Simulation summary

| compound | space group | theory | formation energy [eV per atom] |
|---|---|---|---|
| trigonal ordered Si0.5Sn0.25Ge0.25 | P31m | DFT-r2SCAN | 0.09 |